A neutral O vacancy (4-fold site) in Hf3NbO8 (space group I-42m) (24-atom cell, from the pure elements) was studied in DFT (PBE) (remark: doubtful), where its formation energy equals 5.02 eV.